First-principles data

alpha-Al2O3 in R-3c, Y on Al's site next to interstitial O, charge +1, spin 1/2, about C1 symmetry, nucleus: Al with 6 O at 1.79 to 2.09 Å, 2.71 Å from the atom with the most spin
functional: r2SCAN on HSE06 geometries
remark: the isotropic part lacks core polarization
isotropic hyperfine parameter a for ²⁷Al: 1.17 MHz
b(²⁷Al) = (A∥ − A_iso)/2: 1.23 MHz

wurtzite aluminum nitride in P6_3mc, hexagonal, vanadium incorporated on the Al sublattice, charge 0, spin 1, about C3v symmetry, nucleus: Al with 4 N at 1.88 to 1.90 Å, 3.05 Å from the atom with the most spin, mean of 3 alike
functional: DFT-HSE06
remark: the isotropic part lacks core polarization
isotropic hyperfine parameter a for ²⁷Al: 8.39 MHz
b(²⁷Al) = (A∥ − A_iso)/2: 0.83 MHz